According to optB88-vdW//r2SCAN+rVV10, MoCl5 adsorbed on a full inhibitor layer of benzoic acid (bound by PhCOOH → C7H5O2* + ½ H2; 2.0 per nm²), less one molecule per cell, on bare (110) face of tungsten (surface cell area 1.48 nm²) (remark: not checked against measurements) has a molecular E_ads, negative for exothermic adsorption of -6.23 eV. At the transition-state theory on r2SCAN+rVV10 level, the reaction O-H* + Ru(cymene)(chd) → O-Ru(chd)(cymene·H)* (Ru(cymene)(chd) = (1,3-cyclohexadiene)(p-cymene)ruthenium) on TiN(111), with a full layer of O in the places of the next N, and H on one O in three (0.93 nm² cell, gas at 10 Pa) (remark: this method missed its lab check on sticking probabilities; crowded by its periodic images; from a constrained structure, not a true saddle; with estimated vibrations) shows a base-10 logarithm of the Arrhenius A factor for reaction from the adsorbed precursor state in s⁻¹ at 250 °C of 13.1 and a log10 k_fwd (k_fwd in s⁻¹, adsorbed reactant) at 250 °C of 1.3.